{"formula": "YScIn2AlN5", "sg": "Imm2", "xc": "PBE", "remark": "doubtful: the cell and its end members may not have kept one structure", "energy of mixing from Sc2In2AlN5 and Y2In2AlN5 in the Imm2 structure [meV/atom]": -0.655}